First-principles data

r²SCAN+rVV10 gives tetragonal V₃Te₂ (I4/mmm) a computed 1L band gap of 0.00 eV.
r²SCAN+rVV10 predicts that trigonal Tl₂S (dithallium sulfide) (P31m) has a computed 1L band gap of 1.73 eV, a computed monolayer direct band gap of 1.90 eV and a computed single-layer band gap including spin-orbit interaction of 1.58 eV.
HSE06 hybrid DFT predicts that orthorhombic LuSAt (Pmmn) has a computed 1L band gap of 3.19 eV.
HSE06 hybrid DFT gives rhombohedral PtP₂S₆ (R3) a computed 1L band gap of 2.15 eV.
r²SCAN+rVV10 gives PtSe2F (P-1) a computed 1L band gap of 1.00 eV, a computed monolayer direct band gap of 1.28 eV and a computed single-layer band gap including spin-orbit interaction of 0.86 eV.
HSE06 hybrid DFT gives hexagonal PbI₂ (plumbous iodide) (P6₃mc) a computed 1L band gap of 3.30 eV.
HSE06 hybrid DFT predicts that GdH2Br (R-3m) has a computed 1L band gap of 2.55 eV.
HSE06 hybrid DFT gives triclinic C₄H₁₀N₄Na₂O₇ (P1̄) a computed 1L band gap of 4.24 eV.